DFT results

Within DFT (PBEsol), neutral V$_\text{I}$ in rhombohedral Au$_{2}$S$_{3}$I (space group R$\bar{3}$m) (24-atom simulation cell, with respect to the elemental phases) is found to have a defect formation enthalpy ΔH$_{f}$ of 0.03 eV.

Ge5Si2C3 (space group R3m) was studied in DFT (PBE), where its electronic density of states near the Fermi level (within about 0.2 eV) equals 0.184 states/eV per atom.

Within DFT (PBEsol), the (11$\bar{2}$0) face of η-Hf$_{3}$N$_{2}$ (space group R$\bar{3}$m) (film thickness 9.6 Å) is found to have an electronic density of states near the Fermi level (within about 0.2 eV) of 0.493 states/eV per atom.

Within PET-OMat-S (machine-learned potential), monoclinic K$_{4}$Na$_{4}$AsPCl$_{2}$ (space group Pm) is found to have an enthalpy of formation of -0.85 eV per atom.